Q: What does r2SCAN ΔSCF on r2SCAN+rVV10 geometries give for a surface Ru atom (bonded to 9 Ru, and to Ti of the adsorbate; level with the adsorbate-free surface's top heavy atom; one of 2 alike) beside the adsorbed product of the step TiCl3* → TiCl2* + Cl* (earlier: TiCl4 dissociates at its bond to Cl) on clean Ru(0001) (coverage 0.99 × 10¹⁴ cm⁻²) (remark: its lab check passed, but had no case like this; the product may have lower forms)?
A: The Ru 3d5/2 binding energy (referenced to the Fermi level, calibrated to one measured line) is 279.61 eV, the Ru 3d5/2 BE shift from the substrate signal is -0.39 eV, the Ru 3d5/2 core-level shift excluding final-state screening, relative to the same line of the substrate is -0.47 eV and the final-state term of ΔE_B(Ru 3d5/2) relative to the substrate peak is 0.08 eV.

Q: What does ωB97X-D3(BJ) give for gaseous Mo(NtBu)2(OH)2⁻ (doublet, anion of: bis(tert-butylimido)dihydroxomolybdenum)?
A: The Hirshfeld spin population on each tert-butylimido ligand is 0.01, the min. Hirshfeld spin pop. per OH ligand is 0.05 and the max Hirshfeld ρ_spin (one OH ligand) is 0.06.

Task: estimate the DFT (r2SCAN) result for C on O's site in alpha-quartz SiO2 in P3221 (charge +2, atom: Si with 3 O at 1.57 to 1.78 Å and 1 C at 1.93 Å, part of the defect).
Answer: net Bader charge on Si in the ground state 3.06 e and change in Si Bader charge relative to the perfect crystal -0.17 e

Q: What does r2SCAN+rVV10//rev-vdW-DF2 give for CHCHCO* → CCHCO* + H* on Rh(111) (remark: the same calculation in rev-vdW-DF2 missed its lab check; the slab's lower magnetic state isn't used)?
A: The activation energy (E_a) relative to the adsorbed reactant state is 0.50 eV.